First-principles data

Within DFT-r2SCAN, Ca3GaN3 in Cmcm is found to have an average volume of calcium atoms by Bader partitioning of 13.2 Å^3, an average volume of gallium atoms by Bader partitioning of 16.2 Å^3 and an average volume of nitrogen atoms by Bader partitioning of 18.4 Å^3.
C10H4Br2N4S4 in P21/c was studied in r2SCAN+rVV10, where its average volume of carbon atoms by Bader partitioning equals 10.1 Å^3, its average volume of hydrogen atoms by Bader partitioning equals 6.8 Å^3, its average volume of nitrogen atoms by Bader partitioning equals 16.0 Å^3, its average volume of sulfur atoms by Bader partitioning equals 22.0 Å^3 and its average volume of bromine atoms by Bader partitioning equals 35.3 Å^3.
IrCu4Zn4 in I4/mmm was studied in DFT-r2SCAN, where its average volume of iridium atoms by Bader partitioning equals 18.9 Å^3, its average volume of copper atoms by Bader partitioning equals 12.2 Å^3 and its average volume of zinc atoms by Bader partitioning equals 11.6 Å^3.
Rb2(OH)Br in P21/m was studied in r2SCAN+rVV10, where its average volume of rubidium atoms by Bader partitioning equals 28.4 Å^3, its average volume of oxygen atoms by Bader partitioning equals 20.9 Å^3, its average volume of hydrogen atoms by Bader partitioning equals 4.1 Å^3 and its average volume of bromine atoms by Bader partitioning equals 45.0 Å^3.
ordered Cu4Se1.5S1.5 in R-3m was studied in DFT-r2SCAN, where its average volume of copper atoms by Bader partitioning equals 13.8 Å^3, its average volume of selenium atoms by Bader partitioning equals 22.1 Å^3 and its average volume of sulfur atoms by Bader partitioning equals 22.3 Å^3.
Ag3SbTe4 in Pmn21 was studied in r2SCAN+rVV10, where its average volume of silver atoms by Bader partitioning equals 25.2 Å^3, its average volume of antimony atoms by Bader partitioning equals 29.1 Å^3 and its average volume of tellurium atoms by Bader partitioning equals 38.7 Å^3.
VCo2Ni in R-3m was studied in DFT-r2SCAN, where its average volume of vanadium atoms by Bader partitioning equals 9.1 Å^3, its average volume of cobalt atoms by Bader partitioning equals 11.4 Å^3 and its average volume of nickel atoms by Bader partitioning equals 11.6 Å^3.
Within r2SCAN+U, Ni2(O3)(SO4) in Pmn21 is found to have an average volume of nickel atoms by Bader partitioning of 9.7 Å^3, an average volume of sulfur atoms by Bader partitioning of 3.3 Å^3 and an average volume of oxygen atoms by Bader partitioning of 11.5 Å^3.
Within DFT-r2SCAN, Zr2Pd4Cu3 in C2/m is found to have an average volume of zirconium atoms by Bader partitioning of 12.8 Å^3, an average volume of palladium atoms by Bader partitioning of 17.7 Å^3 and an average volume of copper atoms by Bader partitioning of 13.2 Å^3.
Within r2SCAN+rVV10, CoVTe4 in Pmn21 is found to have an average volume of cobalt atoms by Bader partitioning of 12.1 Å^3, an average volume of vanadium atoms by Bader partitioning of 11.1 Å^3 and an average volume of tellurium atoms by Bader partitioning of 30.9 Å^3.
Cu3Au5 in Cmmm was studied in DFT-r2SCAN, where its average volume of copper atoms by Bader partitioning equals 11.2 Å^3 and its average volume of gold atoms by Bader partitioning equals 17.9 Å^3.
Within DFT-r2SCAN, Ni3Cu4Au2 in C2/m is found to have an average volume of nickel atoms by Bader partitioning of 11.2 Å^3, an average volume of copper atoms by Bader partitioning of 10.9 Å^3 and an average volume of gold atoms by Bader partitioning of 17.4 Å^3.
In3AsSe3 in Pmn21 was studied in r2SCAN+rVV10, where its average volume of indium atoms by Bader partitioning equals 21.8 Å^3, its average volume of arsenic atoms by Bader partitioning equals 31.9 Å^3 and its average volume of selenium atoms by Bader partitioning equals 35.6 Å^3.
CsDyCdTe3 in Cmcm was studied in r2SCAN+rVV10, where its average volume of cesium atoms by Bader partitioning equals 39.2 Å^3, its average volume of dysprosium atoms by Bader partitioning equals 18.0 Å^3, its average volume of cadmium atoms by Bader partitioning equals 22.1 Å^3 and its average volume of tellurium atoms by Bader partitioning equals 47.1 Å^3.
CaAg5Al7 in Imm2 was studied in DFT-r2SCAN, where its average volume of calcium atoms by Bader partitioning equals 14.3 Å^3, its average volume of silver atoms by Bader partitioning equals 22.6 Å^3 and its average volume of aluminum atoms by Bader partitioning equals 14.7 Å^3.
Mg3InSn2 in C2/c was studied in DFT-r2SCAN, where its average volume of magnesium atoms by Bader partitioning equals 8.5 Å^3, its average volume of indium atoms by Bader partitioning equals 36.1 Å^3 and its average volume of tin atoms by Bader partitioning equals 41.6 Å^3.
ScNi3Si2 in P6/mmm was studied in DFT-r2SCAN, where its average volume of scandium atoms by Bader partitioning equals 10.9 Å^3, its average volume of nickel atoms by Bader partitioning equals 13.6 Å^3 and its average volume of silicon atoms by Bader partitioning equals 12.7 Å^3.
KZnScS3 in Cmcm was studied in DFT-r2SCAN, where its average volume of potassium atoms by Bader partitioning equals 21.3 Å^3, its average volume of zinc atoms by Bader partitioning equals 12.2 Å^3, its average volume of scandium atoms by Bader partitioning equals 10.2 Å^3 and its average volume of sulfur atoms by Bader partitioning equals 30.7 Å^3.
Within DFT-r2SCAN, Na4PbCe3S8 in R-3m is found to have an average volume of sodium atoms by Bader partitioning of 9.7 Å^3, an average volume of lead atoms by Bader partitioning of 23.9 Å^3, an average volume of cerium atoms by Bader partitioning of 19.7 Å^3 and an average volume of sulfur atoms by Bader partitioning of 33.9 Å^3.
Sc3TlB in Pm-3m was studied in DFT-r2SCAN, where its average volume of scandium atoms by Bader partitioning equals 12.5 Å^3, its average volume of thallium atoms by Bader partitioning equals 42.8 Å^3 and its average volume of boron atoms by Bader partitioning equals 21.9 Å^3.
Within DFT-r2SCAN, Hf3Mn2Pt in P4/mmm is found to have an average volume of hafnium atoms by Bader partitioning of 13.9 Å^3, an average volume of manganese atoms by Bader partitioning of 17.0 Å^3 and an average volume of platinum atoms by Bader partitioning of 22.5 Å^3.
Within DFT-r2SCAN, Pd3AuBi in P21/m is found to have an average volume of palladium atoms by Bader partitioning of 16.5 Å^3, an average volume of gold atoms by Bader partitioning of 18.4 Å^3 and an average volume of bismuth atoms by Bader partitioning of 19.1 Å^3.
V6ZnGa in Amm2 was studied in DFT-r2SCAN, where its average volume of vanadium atoms by Bader partitioning equals 12.5 Å^3, its average volume of zinc atoms by Bader partitioning equals 15.7 Å^3 and its average volume of gallium atoms by Bader partitioning equals 17.3 Å^3.
CsCl-type CaPd in Pm-3m was studied in DFT-r2SCAN, where its average volume of calcium atoms by Bader partitioning equals 13.5 Å^3 and its average volume of palladium atoms by Bader partitioning equals 29.5 Å^3.
NbVRu2Sb2 in Pm was studied in DFT-r2SCAN, where its average volume of niobium atoms by Bader partitioning equals 15.1 Å^3, its average volume of vanadium atoms by Bader partitioning equals 11.8 Å^3, its average volume of ruthenium atoms by Bader partitioning equals 20.2 Å^3 and its average volume of antimony atoms by Bader partitioning equals 22.7 Å^3.
Within r2SCAN+rVV10, NaLiZn2Br6 in C2/c is found to have an average volume of sodium atoms by Bader partitioning of 9.2 Å^3, an average volume of lithium atoms by Bader partitioning of 4.0 Å^3, an average volume of zinc atoms by Bader partitioning of 13.9 Å^3 and an average volume of bromine atoms by Bader partitioning of 37.8 Å^3.
CdMoO2(PO4) in P21/c was studied in r2SCAN+U, where its average volume of cadmium atoms by Bader partitioning equals 15.0 Å^3, its average volume of molybdenum atoms by Bader partitioning equals 9.8 Å^3, its average volume of phosphorus atoms by Bader partitioning equals 2.8 Å^3 and its average volume of oxygen atoms by Bader partitioning equals 14.7 Å^3.
Within DFT-r2SCAN, Sr2ZnIrO6 in I4/m is found to have an average volume of strontium atoms by Bader partitioning of 15.8 Å^3, an average volume of zinc atoms by Bader partitioning of 8.1 Å^3, an average volume of iridium atoms by Bader partitioning of 10.3 Å^3 and an average volume of oxygen atoms by Bader partitioning of 12.3 Å^3.
Pd6SnTe2 in I4mm was studied in DFT-r2SCAN, where its average volume of palladium atoms by Bader partitioning equals 17.0 Å^3, its average volume of tin atoms by Bader partitioning equals 15.7 Å^3 and its average volume of tellurium atoms by Bader partitioning equals 26.6 Å^3.
Within r2SCAN+rVV10, Y4CuAt5 in C2/m is found to have an average volume of yttrium atoms by Bader partitioning of 18.3 Å^3, an average volume of copper atoms by Bader partitioning of 35.2 Å^3 and an average volume of astatine atoms by Bader partitioning of 48.5 Å^3.
Within DFT-r2SCAN, YIrPdSi2 in I-4m2 is found to have an average volume of yttrium atoms by Bader partitioning of 14.7 Å^3, an average volume of iridium atoms by Bader partitioning of 22.4 Å^3, an average volume of palladium atoms by Bader partitioning of 17.9 Å^3 and an average volume of silicon atoms by Bader partitioning of 14.0 Å^3.
Within DFT-r2SCAN, CoNi9Zn2 in P4/mmm is found to have an average volume of cobalt atoms by Bader partitioning of 10.3 Å^3, an average volume of nickel atoms by Bader partitioning of 11.0 Å^3 and an average volume of zinc atoms by Bader partitioning of 10.5 Å^3.